Calculated properties

Within PBEsol, a two-dimensional (2D) nanosheet of ZnSnSSe (remark: without LO-TO splitting) is found to have a highest-frequency Γ mode without LO–TO splitting of 323 1/cm. Within SevenNet-l3i5 (machine-learned potential), IrPd₃ (space group No. 221) is found to have a polycrystalline longitudinal sound velocity of 4.631 km s⁻¹, a transverse wave speed cT in a polycrystalline solid of 2.160 km s⁻¹ and a Debye temperature ΘD from the average sound velocity of 292.4 K.